## a-In–Ga–Zn–O with cation ratio In:Ga:Zn = 4:1:1, In atom (neighbours O at 2.04, 2.07, 2.10, 2.23 and 2.30 Å; nearest metal Ga at 3.26 Å; 2.69 Å from the defect) at interstitial H (charge 0; as H on metal; nearest metals In at 2.2 Å, In at 2.6 Å, Ga at 2.6 Å, In at 2.7 Å and In at 3.0 Å)
LAK on r2SCAN geometries results
remark: a learned potential made the glass; the structure isn't a minimum in HSE06; the isotropic part lacks core polarization; this form is never the stable one in HSE06
a_iso(¹¹⁵In): -61.4 MHz
¹¹⁵In A-tensor principal value (smallest by absolute value): -59.4 MHz
middle eigenvalue of the In-115 hyperfine matrix (ordered by magnitude): -61.3 MHz
largest-magnitude principal value of the ¹¹⁵In hyperfine tensor: -63.5 MHz